chromium monosilicide(100) surface (space group P4/nmm), 10.5 Å film by r2SCAN+SOC (remark: doubtful) → work function φ 4.69 eV [expt.: CrSi (P213): work function = 3.47 eV (298 K)]
Ta<sub>2</sub>NiS<sub>6</sub>, two-dimensional structure by AM05 → work function φ 5.52 eV
Ni<sub>2</sub>CoV<sub>3</sub>(110) surface (space group P4/mmm), 5.3 Å film by r2SCAN+rVV10 → work function φ 4.50 eV
Ag<sub>5</sub>Se<sub>4</sub>(001) surface (space group I4/m), 8.6 Å film by HSE06 hybrid DFT → work function φ 5.62 eV